Compound  Space group  Case  lab value  Functional  Remark  Result
Nb4GaGe  No. 124  (101) surface, 8.0 Å film  -  vdW-DF2  doubtful: it includes the strain energy of another functional's geometry  surface energy γ 1.62 J/m²
Hf4Zr3C2N5  No. 1  neutral zirconium monovacancy (V_Zr) (site 1 of 3), 42-atom cell  -  GGA-PBEsol  -  D(E) averaged from about 0.4 eV below to about 0.4 eV above EF 0.242 states/eV per atom
Sc6ZnAl5  Cmmm  (010) surface, 7.1 Å film  -  LDA  -  workfunction 4.27 eV
Y2Ni4ZnAs3  No. 115  neutral yttrium monovacancy (V_Y), 30-atom cell, from the pure elements  -  LDA  doubtful: it includes the strain energy of another functional's geometry  defect formation enthalpy ΔHf 4.69 eV
Cs2LuAgF6  No. 225  (110) surface, 9.7 Å film  -  GGA-PBEsol  -  theoretical energy gap 2.44 eV
ordered PtS0.5SeTe0.5  No. 6  neutral selenium monovacancy (V_Se) (site 4 of 4), 24-atom cell  -  r²SCAN+D3(BJ)  -  D(E) averaged from about 0.4 eV below to about 0.4 eV above EF 0.310 states/eV per atom
HfSnS3Te  Cm  neutral Sn-on-S antisite (site 2 of 6), 24-atom cell  -  r²SCAN  doubtful: the average over energy may be far from the value at the Fermi level itself, and can even change the other way  D(E) averaged from about 0.4 eV below to about 0.4 eV above EF 0.141 states/eV per atom
Ti5In2Bi  I4/mmm  (100) surface, 4.2 Å film  -  PET-OMat-S (machine-learned potential)  -  surface energy γ 1.09 J/m²
ZrTi2N3  No. 164  phosphorus on the nitrogen site (P_N) (site 2 of 4), 1 in 24  -  GGA-PBEsol  -  substitutional energy 3.43 eV
PrAlH6  R-3m  -  -  MACE-MPA-0 (machine-learned potential)  -  enthalpy of formation -0.37 eV atom⁻¹
ordered NpAs0.25P0.75  No. 229  -  -  MACE-MPA-0 (machine-learned potential)  -  compression modulus 120 GPa
K3BAs2  No. 15  tellurium on the arsenic site (Te_As), 1 in 8  -  vdW-DF2  -  total spin magnetic moment of the cell 1 μ_B; max. atomic spin moment ms 0.215 μ_B
ZrCuAl  No. 187  neutral boron in an interstitial position (B_i), 36-atom cell, from the pure elements  -  LDA  doubtful: it includes the strain energy of another functional's geometry  defect formation enthalpy ΔHf 0.01 eV
Hf2Zr4AgAu  No. 123  -  -  LDA  doubtful: it includes the strain energy of another functional's geometry  energy relative to the composition-weighted average of HfZr2Ag and HfZr2Au in their P4/mmm forms -2.159 meV atom⁻¹
Bi2Sb4S3Te6  Cm  sheet, 2 layers  -  HSE06+D3  -  nearest-neighbor distance averaged over all atoms 2.856 Å; thickness between the outermost atoms 17.67 Å; average interlayer spacing 10.21 Å
zinc gallium oxide  No. 74  neutral gallium monovacancy (V_Ga) (4-fold site), 28-atom cell  -  r²SCAN+rVV10  -  total spin magnetic moment of the cell 3 μ_B; max. atomic spin moment ms 0.559 μ_B
IrRhCoAl3  P4mm  (110) surface, 4.2 Å film  -  LDA  -  net magnetic moment μ 0.13 μB/atom
Bi2SSe2  Pnma  -  -  MS0  doubtful: it includes the strain energy of another functional's geometry  enthalpy of formation -0.28 eV atom⁻¹
GaAlNAs  No. 17  (110) surface, 7.1 Å film  -  HSEsol  -  theoretical energy gap 1.41 eV
ScHf2NiCu2Al3  Amm2  (010) surface, 11.1 Å film  -  HSE  -  D(E) averaged from about 0.2 eV below to about 0.2 eV above EF 0.468 states/eV per atom
Ru4FeAl5  No. 123  (110) surface, 4.2 Å film  -  HSE  -  theoretical energy gap 0.00 eV
Zr2TiN  No. 194  (11-20) surface, 6.3 Å film  -  r²SCAN  -  workfunction 3.02 eV
gallium monophosphide  No. 136  -  GaP (zincblende, F-43m): formation enthalpy -100.2 kJ/mol (298 K)  GGA-PBEsol  -  enthalpy of formation -0.32 eV atom⁻¹
bronze-phase titanium(IV) oxide  -  bismuth on the titanium site (Bi_Ti) (5-fold site), 1 in 12  -  GGA-PBEsol  -  substitutional energy 7.79 eV